Computed values

r²SCAN+rVV10//rev-vdW-DF2 predicts that the reaction CH3NCCH2* → CH2CNCH2* + H* on Al-terminated RuAl(100) (remark: not checked against measurements) has a ΔrE for separately adsorbed species of 0.41 eV. RPBE//rev-vdW-DF2 gives the reaction SiI2* → SiI* + I* on Si-terminated tetragonal WSi2(112) (remark: not checked against measurements; a pose with a barely broken bond is lower) a ΔrE for separately adsorbed species of -0.49 eV. r²SCAN+rVV10//rev-vdW-DF2 gives the MoSi2(10-11) surface reaction (CH3)3CNH2* → (CH3)3CNH* + H* (hexagonal crystal structure, Si-terminated slab) (remark: not checked against measurements) a ΔrE for separately adsorbed species of -0.66 eV. optB88-vdW//r²SCAN+rVV10 gives the reaction N-H* + Hf(NO3)4 → N-Hf(NO3)3* + HNO3 on amorphous Si3N4 film surface with NH2 and NH site densities of 4.3 and 4.3 nm⁻², respectively (in-plane cell area 1.16 nm²) (remark: not checked against measurements; its edge-sharing tetrahedra may be unusually reactive; one patch of a glass that a learned potential made; the slab has a lower form) a reaction energy from the separated reactants to the adsorbed products of -0.91 eV, an E(separated products) − E(separated reactants) of -0.39 eV and a reaction energy for desorption of the gaseous product of 0.52 eV. rev-vdW-DF2//r²SCAN+rVV10 gives the reaction Ru(tmm)(CO)3 → C7H5O3Ru* + H* (by C-H scission; Ru(tmm)(CO)3 = tricarbonyl(trimethylenemethane)ruthenium) at a full inhibitor layer of ethanol (bound by EtOH → C2H5O* + ½ H2; 5.9 per nm²), less one molecule per cell, on clean Mo(110) surface (in-plane cell area 1.54 nm²) (remark: not checked against measurements; the inhibitors move aside, over an unknown barrier; the reference layer relaxed to a lower form) a reaction energy from the separated reactants to the adsorbed products of -0.20 eV. RPBE//rev-vdW-DF2 predicts that the SiH4* + F* -> SiH3* + HF* step on the Si-terminated C54-TiSi2(111) slab (remark: not checked against measurements; a pose with a barely broken bond is lower) has a ΔrE for separately adsorbed species of 0.87 eV. optB88-vdW//rev-vdW-DF2 predicts that AlH2(Me-amd)* decomposition to AlH2* and Me-amd* over Al/Rh-terminated RhAl(110) (Me-amd: N,N'-dimethylacetamidinate) (remark: this method puts whole depositions too far uphill) has a ΔrE for separately adsorbed species of 0.94 eV. r²SCAN+rVV10 predicts that the reaction [C4H9S]* + Mo(MeCp)(CO)2(NO) → [C4H9S]Mo(MeCp)(CO)(NO)* + CO (Mo(MeCp)(CO)2(NO) = dicarbonyl(methylcyclopentadienyl)(nitrosyl)molybdenum) at a full inhibitor layer of butanethiol (bound by BuSH → C4H9S* + ½ H2; 5.6 per nm²), less one molecule per cell, on clean TiN(100) (in-plane cell area 1.78 nm²) (remark: not checked against measurements; other bonds change too; the reference layer relaxed to a lower form) has a reaction energy from the separated reactants to the adsorbed products of 0.68 eV and an E(separated products) − E(separated reactants) of 0.81 eV.